α-cristobalite SiO₂(101) surface with 4.9 single silanol groups per nm², band of the antisymmetric deformation of CH3 bonded to Al (6 modes per cell) at the reacting site after the step O-SiMe3* + [AlMe2(OiPr)]2 → O-Al2Me3(OiPr)2* + SiMe4 (earlier: SiMe3(NMe2) binds at O-H and loses NMe2 as HNMe2), 1.6 nm² cell / rev-vdW-DF2 (remark: such values missed their lab check in r2SCAN+rVV10; the product may have lower forms) / intensity-weighted harmonic frequency ΣI_iω_i/ΣI_i: 1410 1/cm